First-principles data

| crystal | case | theory | remark | zero-point energy correction to the forward activation energy, with hydrogen [eV] | change in forward barrier height due to zero-point energy, deuterated [eV] | ZPVE correction to the reverse reaction barrier with H [eV] | change in reverse barrier height due to zero-point energy, D case [eV] | change in reaction energy due to zero-point energy, for hydrogen [eV] | ZPE(final state) − ZPE(initial state), D isotope [eV] |
|---|---|---|---|---|---|---|---|---|---|
| C dangling bond (three Si back bonds) near the interface of SiO2 with the polar faces of 4H-SiC | 0.8 Å into the 4H-SiC from interface 2, the C face, (000-1), of 4H-SiC against SiO2, total charge 0, reaction: C• + H2 → C-H + H | r²SCAN | one path at one site in one model; the H2 is bound to the site; the released atom ends up bonded, not free; the start is hardly a minimum; only H's modes are counted, with one too many at the saddle; the same calculation in HSE06 missed its lab check | -0.066 | -0.047 | -0.205 | -0.145 | 0.139 | 0.098 |